Calculated properties

According to DFT-PBEsol, the (101) surface plane of Tl₂MnCl₂Br₄ (I4/mmm, no. 139) (11.4 Å film) has a surface energy of 0.06 J m⁻². According to PBEsol+DMFT, the (110) surface plane of MoMn₂Ga (P4/mmm, no. 123) (8.4 Å film) has a max. long-lived d moment (PM state) of 3.224 μB and a maximum instantaneous local moment of a d shell of 3.486 μB.